Calculated properties

r²SCAN predicts that a neutral bromine vacancy (next to 3 Fe) in FeMnBr4 (R-3m) (24 atoms/cell) (remark: doubtful: the cell, or its vacuum, may be too small for this result) has an electronic density of states near the Fermi level (within about 0.4 eV) of 0.185 states/eV per atom. r2SCAN+rVV10 gives a neutral cobalt vacancy (site 1 of 2) in NiCo6Ir (P-6m2) (24-atom host supercell, chemical potentials taken from the elemental phases) an E_form of 1.98 eV. LDA predicts that the Pb3MgS3Se(010) surface (Cm) (t_film = 6.1 Å) has an IP of 4.89 eV. PET-MAD-S 1.6 (machine-learned potential) gives In substituting for Zn (9-fold site) in LaRh2Zn5 (Immm) (1 in 20) a substitution energy of -0.09 eV.